Computed values

Hf0.5Zr0.5O2:Ti (Pca2₁, Ti on 6.25% of cation sites), uniform cation-plane-crossing switching path through Pbcm (oxygen crosses), (111) film, ε_biax = -2%, one quasirandom Hf15Zr15Ti2O64 cell by r2SCAN+rVV10 (remark: this method missed its lab check; real films switch at far lower fields) -> forward intrinsic coercive field (maximum-slope estimate from the switching path) 14.0 MV/cm, intrinsic coercive field for backward switching, from the steepest slope of the energy path 13.8 MV/cm
polar orthorhombic HfO2 containing Si on 6.25% of cation sites and uncompensated V_O on 3.12% of O sites, zero stress, single Hf30Si2O62 SQS, homogeneous polarization switching via the tetragonal phase by r²SCAN (remark: the same calculation in r2SCAN+rVV10 missed its lab check; the tetragonal structure is distorted; real films switch at far lower fields) -> forward intrinsic coercive field (maximum-slope estimate from the switching path) 14.6 MV/cm, intrinsic coercive field for backward switching, from the steepest slope of the energy path 8.5 MV/cm
polar orthorhombic (Pca21) Hf0.5Zr0.5O2 with Y on 6.25% of the cation sites and compensating vacancies on 1.56% of the O sites, uniform cation-plane-crossing switching path through Pbcm (oxygen crosses), (111) film, ε_biax = 0%, one quasirandom Hf15Zr15Y2O63 cell by r²SCAN (remark: the same calculation in r2SCAN+rVV10 missed its lab check; real films switch at far lower fields) -> forward intrinsic coercive field (maximum-slope estimate from the switching path) 18.1 MV/cm, intrinsic coercive field for backward switching, from the steepest slope of the energy path 17.3 MV/cm
Hf0.5Zr0.5O2:Ti (Pca2₁, Ti on 6.25% of cation sites), zero stress, single Hf15Zr15Ti2O64 SQS cell, homogeneous polarization switching with polar and spacer layers interchanged by r²SCAN (remark: the same calculation in r2SCAN+rVV10 missed its lab check; another path to the same state is lower; real films switch at far lower fields) -> forward intrinsic coercive field (maximum-slope estimate from the switching path) 9.9 MV/cm, intrinsic coercive field for backward switching, from the steepest slope of the energy path 10.1 MV/cm
wurtzite-structure ZnO alloyed with Mg at 50% cation-site occupancy, Mg atoms filling entire columns along c, unstressed, Zn24Mg24O48 simulation cell, collective (uniform) polarization switching through a layered hexagonal intermediate structure by LDA (remark: the same calculation in r2SCAN+rVV10 missed its lab check; real films switch at far lower fields) -> forward intrinsic coercive field (maximum-slope estimate from the switching path) 10.6 MV/cm, intrinsic coercive field for backward switching, from the steepest slope of the energy path 10.6 MV/cm
wurtzite-structure AlN with 16.7% of its cation sites occupied by B, (0001) epitaxial film, biaxial strain of -1%, alloy modelled by one Al40B8N48 SQS, spatially uniform P reversal passing through hexagonal BN-like layers by r²SCAN (remark: the same calculation in r2SCAN+rVV10 missed its lab check; real films switch at far lower fields) -> forward intrinsic coercive field (maximum-slope estimate from the switching path) 40.3 MV/cm, intrinsic coercive field for backward switching, from the steepest slope of the energy path 39.7 MV/cm
Zn and Si co-doped wurtzite AlN (8.33% and 8.33% of cation sites, respectively), stress-free, one Al40Zn4Si4N48 SQS, homogeneous ferroelectric reversal along the path through the layered-hexagonal nonpolar reference by r2SCAN+rVV10 (remark: this method missed its lab check; real films switch at far lower fields) -> forward intrinsic coercive field (maximum-slope estimate from the switching path) 34.4 MV/cm, intrinsic coercive field for backward switching, from the steepest slope of the energy path 35.0 MV/cm
wurtzite-structure AlN with 8.33% of its cation sites occupied by In, (0001) epitaxial film, biaxial strain of -3%, alloy modelled by one Al44In4N48 SQS, spatially uniform P reversal passing through hexagonal BN-like layers by PBEsol (remark: the same calculation in r2SCAN+rVV10 missed its lab check; real films switch at far lower fields) -> forward intrinsic coercive field (maximum-slope estimate from the switching path) 53.4 MV/cm, intrinsic coercive field for backward switching, from the steepest slope of the energy path 53.1 MV/cm
wurtzite Al0.83Sc0.17N with La on 12.5% of the cation sites, stress-free, one quasi-random Al34Sc8La6N48 cell, uniform polarization reversal through the layered hexagonal structure by r2SCAN+rVV10 (remark: this method missed its lab check; real films switch at far lower fields) -> forward intrinsic coercive field (maximum-slope estimate from the switching path) 24.7 MV/cm, intrinsic coercive field for backward switching, from the steepest slope of the energy path 31.0 MV/cm
polar orthorhombic (Pca21) ZrO2 with Nb on 3.12% of the cation sites and N on 1.56% of the anion sites, stress-free, one quasi-random Zr31NbO63N cell, uniform polarization reversal through the tetragonal structure by PBEsol (remark: the same calculation in r2SCAN+rVV10 missed its lab check; real films switch at far lower fields) -> forward intrinsic coercive field (maximum-slope estimate from the switching path) 10.1 MV/cm, intrinsic coercive field for backward switching, from the steepest slope of the energy path 10.6 MV/cm
polar orthorhombic (Pca21) ZrO2 with Sb on 18.8% of the cation sites and compensating vacancies on 4.69% of the O sites, stress-free, one quasi-random Zr26Sb6O61 cell, uniform polarization reversal with oxygen crossing the cation planes, through Pbcm by r²SCAN (remark: the same calculation in r2SCAN+rVV10 missed its lab check; real films switch at far lower fields) -> forward intrinsic coercive field (maximum-slope estimate from the switching path) 17.4 MV/cm, intrinsic coercive field for backward switching, from the steepest slope of the energy path 10.6 MV/cm
wurtzite-structure Al0.83Sc0.17N with 16.7% of its cation sites occupied by La, stress-free, one Al32Sc8La8N48 SQS, homogeneous ferroelectric reversal along the path through the layered-hexagonal nonpolar reference by PBEsol (remark: the same calculation in r2SCAN+rVV10 missed its lab check; real films switch at far lower fields) -> forward intrinsic coercive field (maximum-slope estimate from the switching path) 19.2 MV/cm, intrinsic coercive field for backward switching, from the steepest slope of the energy path 28.3 MV/cm
polar orthorhombic (Pca21) HfO2 with Sc on 6.25% of the cation sites and compensating vacancies on 1.56% of the O sites, uniform cation-plane-crossing switching path through Pbcm (oxygen crosses), (001) film, ε_biax = -3%, one quasirandom Hf30Sc2O63 cell by LDA (remark: the same calculation in r2SCAN+rVV10 missed its lab check; real films switch at far lower fields) -> forward intrinsic coercive field (maximum-slope estimate from the switching path) 22.1 MV/cm, intrinsic coercive field for backward switching, from the steepest slope of the energy path 23.1 MV/cm
polar orthorhombic (Pca21) Hf0.5Zr0.5O2 with Si on 6.25% of the cation sites, (111) film at 0% biaxial strain, one quasi-random Hf15Zr15Si2O64 cell, uniform polarization reversal with the polar and spacer layers swapping roles by r2SCAN+rVV10 (remark: this method missed its lab check; another path to the same state is lower; real films switch at far lower fields) -> forward intrinsic coercive field (maximum-slope estimate from the switching path) 8.2 MV/cm, intrinsic coercive field for backward switching, from the steepest slope of the energy path 9.5 MV/cm
polar orthorhombic ZrO2 (space group Pca2_1) with 3.12% of the cations replaced by Sc and 3.12% by Nb, fully relaxed, one Zr30ScNbO64 SQS, uniform shift-across (SA) switching path through Pbcm, O passing through the cation planes by r²SCAN (remark: the same calculation in r2SCAN+rVV10 missed its lab check; real films switch at far lower fields) -> forward intrinsic coercive field (maximum-slope estimate from the switching path) 14.5 MV/cm, intrinsic coercive field for backward switching, from the steepest slope of the energy path 14.5 MV/cm
wurtzite-structure AlN alloyed with Sc at 50% cation-site occupancy, Sc atoms filling entire columns along c, unstressed, Al24Sc24N48 simulation cell, collective (uniform) polarization switching through a layered hexagonal intermediate structure by r2SCAN+rVV10 (remark: this method missed its lab check; real films switch at far lower fields) -> forward intrinsic coercive field (maximum-slope estimate from the switching path) 6.7 MV/cm, intrinsic coercive field for backward switching, from the steepest slope of the energy path 6.7 MV/cm
polar Pca2₁ ZrO2 with anion-site N at 3.12% and charge-compensating O vacancies at 1.56% of the O sites, no applied stress, Zr32O61N2 supercell, polarization reversed uniformly by way of the tetragonal phase by r2SCAN+rVV10 (remark: this method missed its lab check; real films switch at far lower fields) -> forward intrinsic coercive field (maximum-slope estimate from the switching path) 9.1 MV/cm, intrinsic coercive field for backward switching, from the steepest slope of the energy path 6.4 MV/cm
polar orthorhombic (Pca21) ZrO2 with Sr on 3.12% of the cation sites and compensating vacancies on 1.56% of the O sites, (111) film at +1% biaxial strain, one quasi-random Zr31SrO63 cell, uniform polarization reversal with the polar and spacer layers swapping roles by r²SCAN (remark: the same calculation in r2SCAN+rVV10 missed its lab check; real films switch at far lower fields) -> forward intrinsic coercive field (maximum-slope estimate from the switching path) 7.4 MV/cm, intrinsic coercive field for backward switching, from the steepest slope of the energy path 6.7 MV/cm
polar orthorhombic (Pca21) Hf0.5Zr0.5O2 with Ge on 3.12% of the cation sites and uncompensated vacancies on 1.56% of the O sites, stress-free, one quasi-random Zr16Hf15GeO63 cell, uniform polarization reversal through the tetragonal structure by PBEsol (remark: the same calculation in r2SCAN+rVV10 missed its lab check; real films switch at far lower fields) -> forward intrinsic coercive field (maximum-slope estimate from the switching path) 14.0 MV/cm, intrinsic coercive field for backward switching, from the steepest slope of the energy path 6.6 MV/cm
polar orthorhombic (Pca21) HfO2 with Ca on 3.12% of the cation sites and compensating vacancies on 1.56% of the O sites, biaxially strained (+2%) (001) film, single Hf31CaO63 SQS, coherent polarization reversal by exchange of the polar and nonpolar spacer layers by r²SCAN (remark: the same calculation in r2SCAN+rVV10 missed its lab check; real films switch at far lower fields) -> forward intrinsic coercive field (maximum-slope estimate from the switching path) 25.9 MV/cm, intrinsic coercive field for backward switching, from the steepest slope of the energy path 17.0 MV/cm
wurtzite-structure GaN with 8.33% of its cation sites occupied by Lu, stress-free, one Ga44Lu4N48 SQS, homogeneous ferroelectric reversal along the path through the layered-hexagonal nonpolar reference by PBEsol (remark: the same calculation in r2SCAN+rVV10 missed its lab check; real films switch at far lower fields) -> forward intrinsic coercive field (maximum-slope estimate from the switching path) 34.5 MV/cm, intrinsic coercive field for backward switching, from the steepest slope of the energy path 34.6 MV/cm
12.5% Ge-substituted polar orthorhombic ZrO2 (space group Pca21), clustered dopant configuration, zero stress, Zr28Ge4O64 supercell, homogeneous switching with the polar and spacer layers exchanging roles by LDA (remark: the same calculation in r2SCAN+rVV10 missed its lab check; real films switch at far lower fields) -> forward intrinsic coercive field (maximum-slope estimate from the switching path) 4.7 MV/cm, intrinsic coercive field for backward switching, from the steepest slope of the energy path 3.8 MV/cm
polar orthorhombic (Pca21) HfO2 with La on 6.25% of the cation sites, Y on 6.25% of the cation sites and compensating vacancies on 3.12% of the O sites, stress-free, one quasi-random Hf28La2Y2O62 cell, uniform polarization reversal with oxygen crossing the cation planes, through Pbcm by r2SCAN+rVV10 (remark: this method missed its lab check; real films switch at far lower fields) -> forward intrinsic coercive field (maximum-slope estimate from the switching path) 27.5 MV/cm, intrinsic coercive field for backward switching, from the steepest slope of the energy path 17.1 MV/cm
HfO2:Ti (Pca2₁, Ti on 18.8% of cation sites), zero stress, single Hf26Ti6O64 SQS, homogeneous polarization switching via the tetragonal phase by LDA (remark: the same calculation in r2SCAN+rVV10 missed its lab check; the tetragonal structure is distorted; real films switch at far lower fields) -> forward intrinsic coercive field (maximum-slope estimate from the switching path) 17.6 MV/cm, intrinsic coercive field for backward switching, from the steepest slope of the energy path 13.3 MV/cm